DFT results

With r2SCAN+rVV10, we obtain for ZrCr2ZnSe6 in P-3m1 a density of 5.67 g/cm^3, an E_compound − E_competing phases of 112 meV/atom and a cohesive energy of the solid of 4.10 eV/atom.